Simulation summary

Formula; Space group; Functional; Formation energy [eV per atom]; lab value
cinnabar-type mercury(II) selenide; -; r2SCAN+rVV10; -0.25; HgSe (F-43m): formation enthalpy = -43.3 kJ/mol
CdTh4Te3; Im-3m; r2SCAN+rVV10; -0.88; -